[r2SCAN] RhPdZnGa (P4mm): enthalpy of formation = -0.64 eV per atom